DFT results

With AM05, we obtain for P substituting for Se in Ba4SbSe2Br (I4/mmm) (1 in 8) (remark: doubtful: it includes the strain energy of another functional's geometry) a substitution energy E_sub of 2.7 eV.
Calculations on a rhombohedral CuAuRh2Sc4(10-10) slab (R-3m) (t_film = 4.0 Å) with HSE yield a calculated band-gap energy of 0.0 eV.
With LDA, we obtain for a monoclinic Ga2Au3Y(110) slab (C2/m) (t_film = 8.5 Å) an E_vac − EF of 4.2 eV.
With PET-OMat-S (machine-learned potential), we obtain for Ge replacing Al in hexagonal Al2PtHf6 (P-62m) (1 of 6 replaced) a substitution energy E_sub of -0.7 eV.
Calculations on B5PAs2Sb2 (Imm2) with GGA-PBEsol (remark: doubtful: the gap is so narrow that the bands may be inverted) yield a hole effective mass (harmonic mean over directions) of 0.232 m0.
With r²SCAN, we obtain for a tetragonal Fe2VSc(110) slab (P4/mmm) (t_film = 6.2 Å) (remark: doubtful) a total magnetic moment per atom of 0.4 μB/atom.
With HSEsol, we obtain for hexagonal AlCu3Ca2 (P63/mmc) a calculated band-gap energy of 0.0 eV.
Calculations on an orthorhombic Ga6Co5Mn(001) slab (Immm) (t_film = 18.0 Å) with r2SCAN+rVV10 yield an E_vac − EF of 4.7 eV.
With SevenNet-0 (machine-learned potential), we obtain for tetragonal Al2NiRh (P4/mmm) a single-crystal elastic constant C44 of 57.70 GPa and a Poisson's ratio (Voigt–Reuss–Hill average) of 0.416.
With GGA-PBEsol, we obtain for the neutral Al vacancy (site 3 of 3) in tetragonal Al5In (P4/mmm) (cell size N_atoms = 54) (remark: doubtful) a density of states within about 0.4 eV of the Fermi energy of 0.384 states/eV per atom.
With r2SCAN+D3(BJ), we obtain for tetragonal In5Ti4Sc (P4/mmm) (remark: doubtful) a density of states within about 0.2 eV of the Fermi energy of 0.675 states/eV per atom, a spin polarisation of the electronic states near the Fermi level of -10.54 % and a largest local spin magnetic moment μ_spin of 0.519 μB.
Calculations on a hexagonal RhMn5(10-10) slab (P-62m) (t_film = 15.1 Å) with LDA (remark: doubtful: it includes the strain energy of another functional's geometry) yield a surface formation energy of 3.8 J m⁻².
Calculations on monoclinic PbLi2Rb2O4 (C2/m) with MACE-MPA-0 (machine-learned potential) yield a bulk modulus of 57 GPa.
Calculations on tetragonal AuPt2Fe (P4/mmm) with GGA-PBEsol yield a frequency of the lowest Γ-point optical mode (negative values denote imaginary frequencies) of 72.70 cm-1.
Calculations on a trigonal Al3InPAs3(11-20) slab (P3m1) (t_film = 4.0 Å) with HSE yield an average nearest-neighbor distance ⟨dNN⟩ of 2.387 Å, a film thickness t from the outermost nuclear positions of 2.868 Å and a shortest interatomic distance d_min of 2.296 Å.
Calculations on the (010) surface of PbHfO3 (P21/m) (8.6 Å film) with GGA-PBEsol yield a surface formation energy of 0.8 J m⁻².
Calculations on Ru replacing Sn in tetragonal strontium orthostannate (Sr2SnO4) (P42/ncm) (1 of 4 replaced) with HSE yield a calculated E_LUMO − E_HOMO of 2.003 eV, a total spin moment ms of the cell of 2 μB and a largest local spin magnetic moment μ_spin of 1.535 μB.
Calculations on monoclinic Mo2Ta5 (C2/m) with TASK yield a calculated band-gap energy of 0.0 eV.
With HSE, we obtain for monoclinic SnMg4SiO8 (C2/m) a calculated largest gap near EF of 5.001 eV and a calculated E_LUMO − E_HOMO of 5.001 eV.
With BEEF-vdW, we obtain for Sc6SbSe5 (C2/m) a density of states within about 0.4 eV of the Fermi energy of 0.620 states/eV per atom.
With r²SCAN, we obtain for Pb replacing In (next to 4 Ga and 8 In) in tetragonal BiGaIn6 (P4/mmm) (1 of 24 replaced) (remark: doubtful) a substitution energy E_sub of 0.2 eV.
Calculations on Te replacing S (site 1 of 4) in monoclinic GaIn3S4 (P2/m) (1 of 16 replaced) with r2SCAN+SOC (remark: doubtful: it includes the strain energy of another functional's geometry) yield a substitution energy E_sub of 1.0 eV.
With r2SCAN+rVV10, we obtain for NiAu2In (P4/mmm) a density of states within about 0.4 eV of the Fermi energy of 0.445 states/eV per atom.
Calculations on neutral antisite Sn on the Pd sublattice (site 1 of 3) in orthorhombic Sn2CuNiPd4 (Pmmm) (32-atom cell, μi = μi(pure element)) with vdW-DF2 (remark: doubtful: it includes the strain energy of another functional's geometry) yield a defect formation enthalpy ΔHf of 2.8 eV.